Compound  Case  Method  Remark  Result
amorphous SiO₂ after drying, with 1.4 free OH/nm² and exposed, strained Si centers  C atom (in CO2; bonded to 2 O, and to O of the surface) of reacted CO2 (inserted into a surface Si-O bond), coverage 0.69 per nm²  r2SCAN on r2SCAN+rVV10 geometries  one small patch, and a learned potential made the glass; the surface is metastable, as it has a lower form; other products may be lower; less sure, as electrons probably drifted into a level that the hole pulls down  Bader charge of C with the core hole (hole charge included) 1.03 e; change in adsorbate Bader electron population from the ground state to the core-hole state (overestimates electron transfer) 0.78
adsorbate-free Ru (0001) facet  C atom (in C4H11OSi; bonded to 2 H, O and C) of reacted SiMe3(OEt) (split into C4H11OSi (on Ru) and CH3 (on Ru)), coverage 0.99 per nm²  r2SCAN on r2SCAN+rVV10 geometries  other products may be lower  Bader charge on C in the ground state 0.57 e; Bader charge of C with the core hole (hole charge included) -0.54 e; change in adsorbate Bader electron population from the ground state to the core-hole state (overestimates electron transfer) 0.56